Calculated properties

## amorphous In-Zn oxide (In:Zn = 5:1), hydroxyl's O at interstitial H (charge -1; with two electrons trapped on metals)
LAK on r2SCAN geometries results
remark: such values missed their lab check; a learned potential made the glass; most sites may ionize in a larger cell; some sites aren't minima in HSE06; most sites include a lasting rearrangement of the glass; most sites are probably less stable than at charge +1
mean abs(C_Q) of ¹⁷O over 29 sites: 5.13 MHz
minimum magnitude of the ¹⁷O quadrupolar coupling constant C_Q over 29 sites: 1.79 MHz
max abs(C_Q) of ¹⁷O over 29 sites: 7.04 MHz
1σ scatter of absolute ¹⁷O C_Q values over 29 sites: 1.33 MHz
¹⁷O C_Q magnitude (mean of the 7 sites with 2 In and 1 Zn neighbors): 4.60 MHz
mean ¹⁷O abs(C_Q), 12 sites bonded to 3 In: 5.21 MHz

## amorphous In-Ga-Zn oxide (In:Ga:Zn = 4:1:1), O atom (of those within 4 Å) whose 1s level changes most at an O vacancy holding one H (charge -1; with two electrons trapped on metals)
HSE06 on r2SCAN geometries results
remark: such values missed their lab check; a learned potential made the glass; most sites may ionize in a larger cell; some sites aren't minima in HSE06; some sites include a lasting rearrangement of the glass; most sites are probably less stable than at charge +1
mean abs(C_Q) of ¹⁷O over 23 sites: 3.97 MHz
minimum magnitude of the ¹⁷O quadrupolar coupling constant C_Q over 23 sites: 1.04 MHz
max abs(C_Q) of ¹⁷O over 23 sites: 6.16 MHz
1σ scatter of absolute ¹⁷O C_Q values over 23 sites: 1.52 MHz
¹⁷O C_Q magnitude (mean of the 3 sites with 2 In and 1 Zn neighbors): 4.58 MHz
mean ¹⁷O abs(C_Q), 6 sites bonded to 3 In: 5.45 MHz

## a-InGaZnO (In:Ga:Zn = 3:1:2), hydroxyl's O at interstitial H (charge +1)
LAK on r2SCAN geometries results
remark: such values missed their lab check; a learned potential made the glass; some sites aren't minima in HSE06; some sites include a lasting rearrangement of the glass
mean abs(C_Q) of ¹⁷O over 29 sites: 5.66 MHz
minimum magnitude of the ¹⁷O quadrupolar coupling constant C_Q over 29 sites: 2.82 MHz
max abs(C_Q) of ¹⁷O over 29 sites: 7.15 MHz
1σ scatter of absolute ¹⁷O C_Q values over 29 sites: 0.96 MHz
¹⁷O C_Q magnitude (mean of the 9 sites with 2 In and 1 Zn neighbors): 5.60 MHz

## Ga-Zn-O in the amorphous phase (Ga:Zn at. ratio 2:1), hydroxyl's O at interstitial H (charge +1)
LAK on r2SCAN geometries results
remark: such values missed their lab check; a learned potential made the glass; some sites include a lasting rearrangement of the glass
mean abs(C_Q) of ¹⁷O over 32 sites: 5.98 MHz
minimum magnitude of the ¹⁷O quadrupolar coupling constant C_Q over 32 sites: 3.66 MHz
max abs(C_Q) of ¹⁷O over 32 sites: 7.48 MHz
1σ scatter of absolute ¹⁷O C_Q values over 32 sites: 0.82 MHz
mean ¹⁷O abs(C_Q), 12 sites bonded to 2 Ga: 6.32 MHz
¹⁷O C_Q magnitude (mean of the 10 sites with 1 Ga and 1 Zn neighbors): 6.30 MHz

## a-InGaZnO (In:Ga:Zn = 1:1:4), hydroxyl's O at an O vacancy holding two H (charge +2)
HSE06 on r2SCAN geometries results
remark: such values missed their lab check; a learned potential made the glass; some sites aren't minima in HSE06
mean abs(C_Q) of ¹⁷O over 6 sites: 5.64 MHz
minimum magnitude of the ¹⁷O quadrupolar coupling constant C_Q over 6 sites: 4.59 MHz
max abs(C_Q) of ¹⁷O over 6 sites: 6.57 MHz
1σ scatter of absolute ¹⁷O C_Q values over 6 sites: 0.64 MHz